{"compound": "dissociative electron ionisation of isolated IrH(CO)2 (products: IrH(CO), CO⁺, 2 e⁻)", "method": "CCSD(T)//ωB97X-D3(BJ)", "remark": "not checked against measurements", "thermodynamic threshold energy at 0 K [eV]": 15.95}